Computed values

Mo2CoB2 [Immm], relaxed using the r2SCAN functional, a the shortest axis and c the longest by DFT (r2SCAN) => ballistic-limit conductance per cross-sectional area, current crossing the (001) plane 0.583 ×10¹⁵ S/m², ballistic-limit conductance per cross-sectional area, current crossing the (100) plane 0.724 ×10¹⁵ S/m², ballistic-limit conductance per cross-sectional area, current crossing the (010) plane 0.816 ×10¹⁵ S/m², ballistic-limit conductance per cross-sectional area, current crossing the (110) plane 0.748 ×10¹⁵ S/m², ballistic-limit conductance per cross-sectional area, current crossing the (101) plane 0.706 ×10¹⁵ S/m², ballistic-limit conductance per cross-sectional area, current crossing the (011) plane 0.760 ×10¹⁵ S/m²
amorphous gallium-zinc oxide (1:2 Ga:Zn), O atom (bonded to 2 Ga and 1 Zn; 3.54 Å from the defect) at interstitial H (charge -1; as a hydroxyl; nearest metals Zn at 2.3 Å, Zn at 2.4 Å, Ga at 2.6 Å, Ga at 2.6 Å and Ga at 2.9 Å) by HSE06 on r2SCAN geometries (remark: such values missed their lab check; a learned potential made the glass; metals trap two of the electrons, and in HSE06 such forms are almost never as stable as charge +1) => ¹⁷O quadrupole coupling C_Q (eQV_zz/h) 5.31 MHz
bare Ru(0001), surface Ru atom (bonded to H and 9 Ru; level with the adsorbate-free surface's top heavy atom; one of 3 alike) beside the adsorbed product of the step N2H4 → NHNH2* + H* (N2H4 dissociates at a bond to H), coverage 0.99 per nm² by r2SCAN+rVV10 (remark: the product may have lower forms) => bonded Ru–H distance 1.91 Å, d_min(Ru–Ru) 2.59 Å, maximum Ru–Ru bond length 2.73 Å
Si(111), with one Cl on each top Si atom, after replacing 5.2 Cl per nm² by F, 1.15 nm² cell by r2SCAN+rVV10 => mean Bader charge before modification of surface Si bonded to 1 F of the added atoms 0.71 e, q_Si from Bader analysis, averaged over surface Si with 1 bonded added F, after modification 0.88 e, dbb(Si–Si), mean over intact back bonds, before modification, surface Si bonded to 1 added F 2.349 Å, average backbond length to Si after the modification for surface Si bound to 1 of the added F (intact backbonds only) 2.347 Å
adsorbed SiI4 on amorphous SiO2 at an OH coverage of 4.1 groups per nm², molecular adsorbate, areal density 0.69 nm⁻² by r2SCAN+rVV10 (remark: one small patch, and a learned potential made the glass; the surface is metastable, as it has a lower form) => Q_Bader(adsorbate), net 0.10 e, E_vac(after adsorption) − E_vac(before adsorption) -0.06 eV
cubic Laves phase ScAl2 by optB88-vdW//rev-vdW-DF2 (remark: not checked against measurements) => ΔfG at T = 200 °C within the harmonic approximation -0.483 eV atom⁻¹, ΔfG at T = 300 °C within the harmonic approximation -0.478 eV atom⁻¹, ΔfG at T = 400 °C within the harmonic approximation -0.473 eV atom⁻¹
In substituting for Mo in free-standing monolayer 2H-MoS2 by hybrid DFT (HSE06) (remark: such sites, shapes and spins missed their lab check) => dNN(In–S), q = +1 2.55 Å, net atomic charge of In from Bader analysis, charge state +1 1.35 e, dNN(In–S), q = 0 2.56 Å, net atomic charge of In from Bader analysis, charge state 0 1.37 e, dNN(In–S), q = -1 2.55 Å, net atomic charge of In from Bader analysis, charge state -1 1.40 e
reaction Mo(N(CH3)2)4(g) + 4 CH3OH(g) → Mo(s) + 4 HCN(g) + 4 CO(g) + 12 H2(g) + 4 CH3(g) by optB88-vdW//rev-vdW-DF2 (remark: this method missed its lab check, putting depositions too far uphill) => electronic reaction energy ΔEr 19.13 eV, ΔG_rxn (200 °C, each gas at 1 bar) 3.18 eV, ΔG_rxn (300 °C, each gas at 1 bar) 0.57 eV, ΔG_rxn (400 °C, each gas at 1 bar) -2.06 eV
amorphous gallium-zinc oxide (5:1 Ga:Zn), Ga atom (neighbours O at 1.82, 1.84, 1.87 and 1.88 Å; nearest metal Ga at 3.08 Å; 4.63 Å from the defect) at an O vacancy (charge +1; the missing O was bonded to 3 Ga; nearest metals Ga at 1.8 Å, Ga at 2.1 Å, Ga at 2.6 Å, Ga at 3.1 Å and Ga at 3.1 Å) by DFT (r2SCAN) (remark: not checked against measurements; a learned potential made the glass; this method's Ga and In couplings were 30 to 70% too small in two measured radicals; the isotropic part lacks core polarization; this form is never the stable one in HSE06) => Ga-69 isotropic HFCC 90.6 MHz, ⁶⁹Ga principal hyperfine coupling (smallest in magnitude) 88.2 MHz, ⁶⁹Ga hyperfine coupling Ayy (intermediate-magnitude principal value) 88.2 MHz, ⁶⁹Ga hyperfine coupling Azz (largest-magnitude principal value) 95.3 MHz
clean Rh(111) surface, F atom (bonded to C; one of 6 alike) of intact adsorbed hexafluoroacetylacetone (enol), coverage 1.01 × 10¹⁴ cm⁻² by r2SCAN ΔSCF on r2SCAN+rVV10 geometries (remark: not checked against measurements) => core-level F 1s binding-energy shift (relative to F bonded to C in gaseous Hhfac, 1.32 Å from its heavy neighbour, after adding the adsorbate-free surface's work function) -2.30 eV, initial-state part of the F 1s shift (relative to F bonded to C in gaseous Hhfac, 1.32 Å from its heavy neighbour, after adding the adsorbate-free surface's work function) -0.25 eV, final-state (screening) part of the F 1s shift (relative to F bonded to C in gaseous Hhfac, 1.32 Å from its heavy neighbour, after adding the adsorbate-free surface's work function) -2.05 eV
reaction intermediate of InCl3 + AlI3 → InCl2I + AlClI2 (ligand exchange, gas phase), 2S+1 = 1, both reactant-side and product-side bonds present by ωB97X-D3(BJ) => scissile In–Cl bond distance 2.52 Å, Mayer bond order (MBO) of the In–Cl bond cleaved during the reaction 0.47, scissile Al–I bond distance 2.63 Å, Mayer bond order (MBO) of the Al–I bond cleaved during the reaction 0.71, d(In–I) for the bond formed by the reaction 2.72 Å, MBO(In–I) for the bond formed during the reaction 0.67
indium gallium zinc oxide (InGaZnO4) [P2/m], interstitial Li diffusion, with its cations ordered, path: the lowest for long-range travel along one line, charge +1 by DFT (PBEsol) (remark: a rival form or path lies close; not checked against measurements) => pressure derivative of the migration barrier, dE_m/dP 2.5 Å³, rate of change of the diffusion barrier with equibiaxial tensile strain in the (001) plane 2 meV/%, strain derivative of the migration barrier for uniaxial stress along [100] (tensile strain positive) -36 meV/%
elementary step AlH2(N(CH3)3)* → AlH2* + N(CH3)3* over the Al/Co-terminated CoAl(110) slab by rev-vdW-DF2 (remark: this method missed its lab check) => activation barrier relative to the adsorbed reactant 0.76 eV
N_O in amorphous Ga-Zn oxide (Ga:Zn = 1:1), oxygen site, original nearest neighbors: Ga 1.80 Å, Zn 1.85 Å, Zn 1.96 Å by DD-PBE0 (remark: a learned potential made the glass; not checked against measurements, and a related check on crystals missed; one site in one model) => (+/-) charge transition level below the CBM 1.79 eV, (+/-) charge transition level above the VBM 2.56 eV
P_Al substitution at the Σ5 (310)[001] STGB in Cu3Au-type Al3Sc, with 0.95 solute atoms per square nanometre by DFT (r2SCAN) => closest P-Al approach 2.38 Å, closest P-Sc approach 2.62 Å, Δδn (normal expansion, relative to clean GB) 0.02 Å
bixbyite In2O3 [Ia-3], Cr on In's site, C2-symmetric In site, charge +1, 2 unpaired electrons, no free-carrier scattering, 1e20 defects/cm³ by HSE06 (partly with r2SCAN force constants) + T-matrix and Boltzmann transport (remark: the same calculation in r2SCAN missed its lab check on dopants that give free carriers; the defect's scattering is probably a little low; leaves out scattering by the defect's spin or reorientation) => average phonon-defect scattering rate at 0.5 THz due to force-constant changes only 0.0077 ns⁻¹, average phonon-defect scattering rate at 1 THz due to force-constant changes only 0.15 ns⁻¹, average phonon-defect scattering rate at 1.5 THz due to force-constant changes only 0.87 ns⁻¹, average phonon-defect scattering rate at 2 THz due to force-constant changes only 3.4 ns⁻¹, average phonon-defect scattering rate at 3 THz due to force-constant changes only 30 ns⁻¹, average phonon-defect scattering rate at 4 THz due to force-constant changes only 45 ns⁻¹
In2O3 (Ia-3) with Nb on 6.25% of the In sites (1.9×10²¹ cm⁻³), periodic array of neutral dopants, site beside 6 O, at the undoped r2SCAN lattice, site symmetry 2, no spin-orbit coupling by LAK on r2SCAN geometries (remark: not checked against measurements; another form is close in energy, and other methods may prefer it) => mean energy of the lowest majority-spin Nb d level in the conduction band (above the valence band edge) 3.49 eV, bottom of the lowest majority-spin Nb d level in the conduction band (above the valence band edge) 3.34 eV, top of the lowest majority-spin Nb d level in the conduction band (above the valence band edge) 4.07 eV, occupation of the lowest majority-spin Nb d state in the CB 92 %, share on Nb of the lowest majority-spin Nb d level in the conduction band 68 %
tantalum trialuminide (Al3Ta) [I4/mmm], (213) facet, outer planes as cut: Ta/Al/Al/Al at depths of 0.0/0.4/0.7/1.1 Å, axes: 3.8 × 3.8 × 8.6 Å by RPBE//rev-vdW-DF2 (remark: not checked against measurements) => workfunction 3.80 eV [lab value: Al3Ta (phase not stated): work function 3 eV (1500 K, approximate)]
4H-carborundum [P6_3mc], Ba incorporated on the Si sublattice (Ba_Si), 1×10²⁰ cm⁻³ defects of charge -2 on quasi-cubic Si sites of the 4H lattice, at 300 K within the RTA, ignoring scattering by free carriers by r2SCAN + T-matrix and Boltzmann transport (remark: this method missed its lab check on dopants that give free carriers; the defect's scattering is probably a little low) => phonon frequency at 50% cumulative lattice thermal conductivity 4.6 THz, phonon mean free path (MFP) at which cumulative κ reaches 50% of the total 160 nm
isolated neutral Cl–Ru diatomic system, lowest-energy state found, separate α and β spatial orbitals by scalar-relativistic MP2 (remark: unlike r2SCAN's) => net number of unpaired spins at a separation of 1.3 Å 1, net number of unpaired spins at a separation of 1.4 Å 1
epitaxial Re strained to the in-plane lattice of Os(0001) by DFT (PBEsol) (remark: the same calculation in r2SCAN+rVV10 missed its lab check on wetting) => layer 1 addition energy per atom, relative to the equilibrium bulk metal (negative: wets) -0.13 eV, energy change per atom on transferring metal from its unstrained bulk to monolayer 2 -0.05 eV, energy change per atom on transferring metal from its unstrained bulk to monolayer 3 -0.06 eV, excess surface energy of the monolayer-covered substrate over the bare substrate, bulk-metal reference -0.32 J m⁻², −E_ads per atom for the first monolayer, relative to free atoms (positive = bound) 8.91 eV, first-monolayer subsurface energy relative to the surface overlayer, per atom (negative if burial is favoured) -0.25 eV
the aqueous cleavage of the Ge-S bond of Ge(OH)3-SGeH3 (a cluster model of sulfur-passivated germanium) by H2O2 (keeping its O-O bond), 3 further explicit waters, etchant at 1 mol/L, associative path by LC-ωPBE-D3(BJ)/SMD//B3LYP-D4 (remark: this method missed its lab check) => product-complex free energy at 25 °C, referenced to the free reactants 54.6 kJ/mol
gaseous IrO2Cl⁻, doublet, anion of: chlorodioxoiridium by ωB97X-D3(BJ) => net atomic charge of iridium in the Hirshfeld scheme 0.17 e, Hirshfeld charge per O atom -0.42 e, net atomic charge of chlorine in the Hirshfeld scheme -0.33 e, unpaired spin population on iridium from Hirshfeld analysis 0.56, unpaired spin population on each oxygen from Hirshfeld analysis 0.23, unpaired spin population on chlorine from Hirshfeld analysis -0.01
Ca4Sn3O10 [P2_1/c] by DFT (PBEsol) (remark: the Ruddlesden-Popper cell can't hold tilts that may lower it) => static dielectric constant κ (at 0 K) 15.4
In and Gd co-doped wurtzite AlN (4.17% and 4.17% of cation sites, respectively), no applied stress, one SQS realization with cell contents Al44In2Gd2N48 by hybrid DFT (HSE06) (remark: the same calculation in r2SCAN+rVV10 missed its lab check) => electromechanical coupling coefficient k_t² 7.2 %
unsupported 6-cation-layer (100) slab cleaved from ferroelectric o-Hf0.5Zr0.5O2 (Pca21), clean slab, polar axis along c, alternating Hf/Zr layers, in-plane lattice constants optimized, areas and face polarity labels taken from the as-cut slab by one-shot HSE06 on r2SCAN+rVV10 orbitals and geometries (remark: not checked against measurements) => polymorph energy of the bulk from which the slab was cut, measured from the monoclinic (P21/c) bulk 66.1 meV per cation
the reaction Ti(C6H6)* → Ti(cyclo[CCHCHCHCHCH])* + H* on Si-terminated C49-TiSi2(021) (axes a < c < b) by r2SCAN+rVV10//rev-vdW-DF2 (remark: the same calculation in rev-vdW-DF2 missed its lab check) => activation barrier relative to the adsorbed reactant 2.10 eV
the gas-phase dissociative ionization e⁻ + NSi2H6 → SiH3NSiH2⁺ + H + 2 e⁻, parent molecule: disilylaminyl radical by r2SCAN-D4//ωB97X-D3(BJ) (remark: not checked against measurements) => thermochemical threshold at 0 K 10.54 eV
gas-phase reaction Sr(allyl) → Sr + allyl by CCSD(T)//ωB97X-D3(BJ) (remark: not checked against measurements) => BDE(0 K) 1.50 eV
amorphous In-Ga-Zn oxide (In:Ga:Zn = 4:2:3), In atom (bonded to 6 O; 3.52 Å from the defect) at interstitial H (charge -1; as a hydroxyl; nearest metals Zn at 2.4 Å, Ga at 2.5 Å, Zn at 3.0 Å, In at 3.2 Å and Ga at 3.3 Å) by HSE06 on r2SCAN geometries (remark: such values missed their lab check, which had only other elements; a learned potential made the glass; it may ionize in a larger cell; metals trap two of the electrons, and in HSE06 such forms are almost never as stable as charge +1; includes a lasting rearrangement of the glass) => ¹¹⁵In nuclear quadrupole coupling constant (C_Q) -361 MHz
alpha-arsenic(III) telluride, Mg incorporated on the As sublattice (Mg_As), 4i Wyckoff site, 6 Te neighbours, mean distance 2.88 Å by HSE06 + a hydrogenic model with r2SCAN's band mass (remark: spin-orbit coupling matters here, and is left out; this method missed its lab check) => (0/-) charge transition level above the VBM 0.00 eV, (0/-) charge transition level below the CBM 0.76 eV
product complex of the gas-phase reaction Hf(N(CH3)2)4 + Si(OH)(NH2)3 → Hf(OSi(NH2)3)(N(CH3)2)3 + HN(CH3)2, singlet; second reactant: a molecular model of a silanol on nitride; surface modeled: silicon nitride by ωB97M-V//ωB97X-D3(BJ) (remark: not checked against measurements) => ΔH(298 K) relative to separated reactants -177.3 kJ/mol